First-principles data

Fe₄Ir₇Ni [P3̄m1] | r2SCAN | N(E) within ~0.4 eV of EF 0.926 states/eV per atom | spin polarisation in the vicinity of the Fermi level -16.88 % | largest on-site spin moment 3.136 μB
Mg₄La₂AuAg [Amm2], (110) face, 4.0 Å thick | r2SCAN (remark: doubtful) | N(E) within ~0.2 eV of EF 0.880 states/eV per atom
TiNb2Ge6 [C222] | HSE06 | N(E) within ~0.2 eV of EF 0.224 states/eV per atom
hexagonal ZrO, (101̄0) face, 7.6 Å thick | HSE06 | N(E) within ~0.2 eV of EF 0.368 states/eV per atom